DFT results

At the r2SCAN meta-GGA level, a monoclinic Ga₁₂O₁₇(100) slab in C2/m (remark: on (100), O next to Ga, H to Ga and O) shows an activation energy for H₂O* dissociation (this run's DFT functional) of 0.22 eV and a transition-state energy for H₂O dissociation with the trial's functional of -0.65 eV. At the r2SCAN meta-GGA level, orthorhombic ThP₂O₇ in Pca2₁ shows a self-trapping energy EST for electrons of 1.22 eV, an electron polaron level depth (E_CBM − ε_pol) of 2.59 eV and a depth of the self-trapped electron level on Th of 2.59 eV. At the HSE06+D3 level, rhombohedral ordered MgTe₀.₂Se₀.₆S₀.₂ in R3m (elements: metals) shows a lowest energy change on exchanging the positions of two dissimilar atoms of 7.51 eV. At the HSE06 hybrid DFT level, monoclinic CaGa₂O₄ in P2₁/c shows a computed Eg^dir of 4.88 eV and a computed Eg (with SOC) of 4.88 eV.